Computed values

According to DFT-r2SCAN, tricopper silicide (Pm-3m) (with the lattice vectors of Cu3Ge) has an electronic DOS in a window of about ±0.2 eV centered on the Fermi energy of 0.294 states/eV per atom and a mean carrier speed at the Fermi energy of 9.899 10⁵ m/s.
At the WC level, Si2SO3 (C2) shows a volume of 16.0 A^3/atom.
At the DFT-r2SCAN level, YScN2 (R3m) shows a computed bandgap energy of 0.37 eV.
According to DFT-r2SCAN, BaSe2Te (Cc) (remark: doubtful: it relaxed to a cell whose proportions differ from the given one's by over 8%) has a compression modulus of 19 GPa.
According to DFT-PBEsol, carborundum (Imm2) (biaxially strained by +1.6% in the (100) plane) has a minimum optical phonon frequency ω_min at the Γ point (imaginary modes negative) of 251.9 cm-1, a lattice thermal conductivity (κxx + κyy + κzz)/3 at 300 K of 175.6 W/m-K and a mean phonon thermal conductivity κph at 300 K, excluding phonon-isotope scattering of 189.9 W/m-K. In the lab, unstrained SiC (4H, P63mc) shows a thermal conductivity of 4.9 W/(cm K) (300 K).
At the DFT-HSE06 level, TaRh2 (Cmmm) shows a formation enthalpy of -0.80 eV per atom.
At the HISS+SOC level, Ti2Ir (I4/mmm) shows an electronic DOS in a window of about ±0.2 eV centered on the Fermi energy of 0.303 states/eV per atom and a mean carrier speed at the Fermi energy of 5.532 10⁵ m/s.
At the r2SCAN+D3(BJ) level, indium(II) selenide (C2/m) shows a maximum zone-centre vibrational frequency of the computational cell of 233.1 cm-1.
According to HSE03, ScInS2 (R3m) has a computed bandgap energy of 0.72 eV.
According to DFT-r2SCAN, Mg3HgO4 (P4/mmm) has a volume of 11.1 A^3/atom.
According to DFT (LDA), chalcopyrite magnesium germanium diphosphide (uniaxially strained by +2.4% along [001]) has a volume of 21.6 A^3/atom.
According to HISS+SOC, MgIr3 (Imm2) has a volume of 14.1 A^3/atom.